DFT results

Ni15AlSn4 (P4/mmm) was studied in DFT (r2SCAN), where its resistivity times mean free path along worst axis equals 54.8 ×10⁻¹⁶ Ω m² and its spin polarisation of current equals 26 %.